Within rev-vdW-DF2, an antiparallel bilayer of PtS2 sliding from AbC AcB to AbC BaC stacking (sites lettered from the bottom, anions in capitals) (remark: not checked against measurements) is found to have a τ_max for interlayer sliding of 576 MPa.